Calculated properties

crystal & case & functional & remark & surface-normal component of the infrared intensity per cell [km/mol] \\
\hline
α-cristobalite SiO2(101) with 4.9 single silanols per nm² & band of the bend of OH bonded to Si (mixed with the bend of OH bonded to Ge; the highest in wavenumber of 3 such; one mode per cell) at the reacting site before the step Ge-O-H* + Hf(NMe2)4 → Ge-O-Hf(NMe2)3* + HNMe2 (earlier: GeCl4 binds at O-H and loses Cl as HCl, then H2O replaces the grafted group's Cl with OH, releasing HCl (three times)), 1.6 nm² cell & DFT (PBEsol) & not checked against measurements & 5.6 \\
otherwise hydrogen-covered silicon (110) face & band of the bend of SiH bonded to Ge and two Si (2 modes per cell) beside the reacting site before the step BH3(g) → BH2* + H* (at two bonded surface atoms (bare Ge and bare Ge)), 1.3 nm² surface cell & r2SCAN+rVV10 & not checked against measurements & 1.3 \\